HCOOH adsorbed on bare α-Al2O3(0001), coverage 0.73 per nm², intact by RPBE-D3//r2SCAN+rVV10 (remark: at best metastable, as a reacted form is lower in r2SCAN+rVV10) → adsorption energy, defined as E(adsorbate/surface) − E(surface) − E(free adsorbate) -1.24 eV
GaMe3 adsorbed on Ge(100)-(2×1), with one Cl on each dimer atom, adsorbed without dissociation, 0.78/nm² by r2SCAN+rVV10 (remark: not checked against measurements; at best metastable, as a reacted form is lower in r2SCAN+rVV10) → adsorption energy, defined as E(adsorbate/surface) − E(surface) − E(free adsorbate) -0.37 eV
SiH3Cl on the Ru/Si-terminated CsCl-type RuSi(110) surface by r2SCAN+rVV10//rev-vdW-DF2 (remark: the same calculation in rev-vdW-DF2 missed its lab check; some starts fell apart, so it may be short-lived) → energy of adsorption (negative = exothermic) -1.90 eV, formation energy referenced to gas-phase SiH4, HCl and H2 -2.69 eV
CH4(ads) on HfN(100) with Hf/N termination by optB88-vdW//rev-vdW-DF2 (remark: the same calculation in rev-vdW-DF2 missed its lab check; the program warned about an electronic state) → energy of adsorption (negative = exothermic) -0.25 eV